Computed values

Within PBEsol ΔSCF on r2SCAN geometries, a Ti atom occupying a Zn lattice site (Ti_Zn) in cubic ZnSe (charge +2, atom: Se with 1 Ti at 2.42 Å and 3 Zn at 2.57 to 2.58 Å, 2.4 Å from the defect) (remark: such values missed their lab check, which had only other elements) is found to have an EB(Se 3d) − EB(Se 3d, perfect crystal) of 0.84 eV.

The Re–Se complex (Re_Mo–Se_S) in molybdenite (MoS2) [P63/mmc] (2H polytype, at the measured lattice, charge -1, atom: Se with 2 Mo at 2.52 to 2.56 Å, 1 Re at 2.54 Å and 7 S at 3.01 to 3.23 Å, part of the defect) was studied in PBEsol ΔSCF on r2SCAN geometries (remark: such values missed their lab check, which had only other elements), where its Se 3d core-level shift with respect to Se_S in the 0 charge state equals -0.38 eV.